rock-salt SrO supercell with 2 of its 16 Sr atoms replaced by Ba, one quasi-random cell, stress-free, space group Fmmm, pseudocubic axes a ≤ b ≤ c by DFT (PBEsol) (remark: the same calculation in r2SCAN+rVV10 missed its lab check) -> a-axis soft-mode frequency 168 1/cm, soft-mode wavenumber along b 168 1/cm, polar soft-mode frequency ω_SM along c 165 1/cm, soft-mode fraction of the ionic dielectric constant along a 0.34, relative contribution of the soft mode to the lattice dielectric constant along b 0.34, relative weight of the soft mode in the phonon part of the permittivity (E ∥ c) 0.68
Ruddlesden-Popper Ca4Hf3O10, (001) film at 0% biaxial strain, space group P21/c, the ideal Ruddlesden-Popper cell's axes a ≤ b by DFT (PBEsol) (remark: the same calculation in r2SCAN+rVV10 missed its lab check; the Ruddlesden-Popper cell can't hold tilts that may lower it; r2SCAN+rVV10 missed a lab check of how strain shifts anatase's soft mode) -> a-axis soft-mode frequency 171 1/cm, soft-mode wavenumber along b 171 1/cm, polar soft-mode frequency ω_SM along c 75 1/cm, soft-mode fraction of the ionic dielectric constant along a 0.14, relative contribution of the soft mode to the lattice dielectric constant along b 0.14, relative weight of the soft mode in the phonon part of the permittivity (E ∥ c) 0.13
bismuth-doped TiO2 anatase with interstitial hydrogen (1 Bi in place of Ti and 1 H_int in 16 formula units), lowest-energy configuration found, zero stress, space group Pm, axes of the ideal anatase cell with a ≤ b by DFT (PBEsol) (remark: the same calculation in r2SCAN+rVV10 missed its lab check) -> a-axis soft-mode frequency 246 1/cm, soft-mode wavenumber along b 232 1/cm, polar soft-mode frequency ω_SM along c 310 1/cm, soft-mode fraction of the ionic dielectric constant along a 0.20, relative contribution of the soft mode to the lattice dielectric constant along b 0.34, relative weight of the soft mode in the phonon part of the permittivity (E ∥ c) 0.10
Ruddlesden-Popper Sr4Ti3O10 in which La occupies 2 of the Sr sites and Sc occupies 2 of the Ti sites in each 2-formula-unit cell, lowest-energy configuration located, stress-free cell, space-group symmetry P1, ideal RP axes chosen with a ≤ b by DFT (PBEsol) (remark: the same calculation in r2SCAN+rVV10 missed its lab check; the Ruddlesden-Popper cell can't hold tilts that may lower it; the cell is polar, so this may be a frozen ferroelectric's response) -> a-axis soft-mode frequency 102 1/cm, soft-mode wavenumber along b 126 1/cm, polar soft-mode frequency ω_SM along c 190 1/cm, soft-mode fraction of the ionic dielectric constant along a 0.11, relative contribution of the soft mode to the lattice dielectric constant along b 0.11, relative weight of the soft mode in the phonon part of the permittivity (E ∥ c) 0.10